Calculated properties

brandtite Ca₂Mn(AsO₄)₂·2H₂O / r2SCAN+U / magnetic moment per atom 0.00 Bohr magnetons per atom
Ba₂AmIrO₆ in Fm3̄m / r2SCAN / magnetic moment per atom 0.40 Bohr magnetons per atom
Li₄FeNbPo₂O₁₂ in P1 / r2SCAN / magnetic moment per atom 0.00 Bohr magnetons per atom
Mn₃FeCr₈O₁₆ in Cm / r2SCAN+U / magnetic moment per atom 0.18 Bohr magnetons per atom
Ce₆TaO₁₂ in R3̄ / r2SCAN+U / magnetic moment per atom 0.26 Bohr magnetons per atom
trirutile-type lithium hexafluoromolybdate(IV) / r2SCAN+U / magnetic moment per atom 0.22 Bohr magnetons per atom
SrCaMnTiO6 in Pma2 / r2SCAN+U / magnetic moment per atom 0.00 Bohr magnetons per atom
RbPuBrCl₃ in C2/m / r2SCAN+U / magnetic moment per atom 0.83 Bohr magnetons per atom
double perovskite Ba₂CaOsO₆ / r2SCAN / magnetic moment per atom 0.20 Bohr magnetons per atom
Eu3Pd2Sn2 in Pbcm / r2SCAN / magnetic moment per atom 0.00 Bohr magnetons per atom
RbCaCeCl6 in P-31c / r2SCAN+U / magnetic moment per atom 0.11 Bohr magnetons per atom
CoMoO₃(SeO₃)·H₂O in P1̄ / r2SCAN+U / magnetic moment per atom 0.00 Bohr magnetons per atom
MgNiRh₄Al₂ in P4/mmm / r2SCAN / magnetic moment per atom 0.28 Bohr magnetons per atom
Cu2Sb-type MnFeAs / r2SCAN / magnetic moment per atom 0.93 Bohr magnetons per atom
CaMn₆GaGe₅ in P6̄m2 / r2SCAN / magnetic moment per atom 0.00 Bohr magnetons per atom
ScTaNi₂Pt₄ in Pmm2 / r2SCAN / magnetic moment per atom 0.00 Bohr magnetons per atom
CrVMo₂O₆ in R3 / r2SCAN+U / magnetic moment per atom 0.00 Bohr magnetons per atom
La4GeBi2 in I-42d / r2SCAN+rVV10 / magnetic moment per atom 0.24 Bohr magnetons per atom
Sc₂FeGe₂ in Pbam / r2SCAN / magnetic moment per atom 0.00 Bohr magnetons per atom
TiFe2Ni in P4/mmm / r2SCAN / magnetic moment per atom 0.95 Bohr magnetons per atom
Ba₈PtGa₂ in C2/m / r2SCAN+rVV10 / magnetic moment per atom 0.05 Bohr magnetons per atom
Co₂Ni in Cmcm / r2SCAN / magnetic moment per atom 1.43 Bohr magnetons per atom
PuH2Br6 in C2/c / r2SCAN+rVV10 / magnetic moment per atom 0.00 Bohr magnetons per atom
LaYFe2Si2 in P4mm / r2SCAN / magnetic moment per atom 0.00 Bohr magnetons per atom
EuScO₃ in Pnma / r2SCAN / magnetic moment per atom 1.20 Bohr magnetons per atom
La2Ni3IrSn4 in P-4m2 / r2SCAN / magnetic moment per atom 0.08 Bohr magnetons per atom
Sc₂Te in I4/mmm / r2SCAN / magnetic moment per atom 0.00 Bohr magnetons per atom
La5Zn4Sn in P4/mmm / r2SCAN / magnetic moment per atom 0.00 Bohr magnetons per atom
NaFe₂I₂Br₆ in P1̄ / r2SCAN+U+rVV10 / magnetic moment per atom 0.00 Bohr magnetons per atom
CsK₂UF₈ in I4/mmm / r2SCAN+U / magnetic moment per atom 0.08 Bohr magnetons per atom
Sr₄MgGa₂ in R3̄m / r2SCAN / magnetic moment per atom 0.04 Bohr magnetons per atom
Rh₃B in Cmcm / r2SCAN / magnetic moment per atom 0.31 Bohr magnetons per atom